non-crystalline In-Ga oxide of metal composition In:Ga = 3:1, Ga atom (neighbours O at 1.85, 1.85 and 1.89 Å; H at 1.65 Å; nearest metal In at 3.33 Å; 1.65 Å from the defect) at an O vacancy with one H 3.7 Å away (charge -1; as H on metal; the missing O was bonded to 2 In and 1 Ga; the metals nearest to the vacant site are In at 2.0 Å, In at 2.0 Å, In at 3.4 Å, In at 3.4 Å and In at 3.5 Å) by r²SCAN (remark: not checked against measurements; a learned potential made the glass; metals trap two of the electrons, and in HSE06 such forms are almost never as stable as charge +1; without the cell's charged background, about 0.2 eV higher per unit of positive charge; with the core hole its sign may differ) → ΔEB(Ga 1s, initial state) with respect to the pristine-film Ga average 0.18 eV, initial-state Ga 1s core-level binding energy shift relative to the same atom in the defect-free structure 0.12 eV